Simulation summary

At the r2SCAN+D3(BJ)-ATM level, the (100) surface of In6P5As (C2) (18.8 Å film) shows an E_vac − E_VBM of 5.32 eV. According to DFT-LDA, an atomically thin sheet of ordered PtS1.25Te0.75 (Pm) (1 layer thick) (remark: doubtful) has an E_vac − E_VBM of 5.15 eV. At the GGA-PBEsol level, an atomically thin sheet of HfSnS4 (hafnium tin sulfide) (P21/m) (1 layer thick) shows an E_vac − E_VBM of 6.51 eV. At the r²SCAN level, the (100) surface of RbLiBr2 (Immm) (6.4 Å film) shows an E_vac − E_VBM of 6.00 eV. At the PBEsol+D3(BJ) level, a sheet of Bi2Sb4Se4Te5 (Cm) (2 layers) (remark: doubtful) shows an E_vac − E_VBM of 4.83 eV. According to optB88-vdW, an atomically thin sheet of LiInI4O12 (P-1) (2-layer) has an E_vac − E_VBM of 7.15 eV. According to optB88-vdW, an atomically thin sheet of Sn2PtS6 (tin platinum sulfide) (C2/m) (1 layer thick) has an E_vac − E_VBM of 6.41 eV. At the optB88-vdW level, ordered In0.4Ga0.6P (1 0 0) (I-4m2) (film thickness 5.9 Å) shows an E_vac − E_VBM of 5.43 eV.